DFT results

r²SCAN+rVV10 run on adsorbate-free Cu (100) facet, surface Cu atom (bonded to H and 8 Cu; level with the adsorbate-free surface's top heavy atom; one of 4 alike) beside the adsorbed product of the step NH3 → NH2* + H* (NH3 dissociates at a bond to H), coverage 0.99 × 10¹⁴ cm⁻² (remark: the product may have lower forms) finished: d(Cu–H) = 1.91 Å, smallest bond length d(Cu–Cu) = 2.45 Å, longest Cu–Cu bond length = 2.54 Å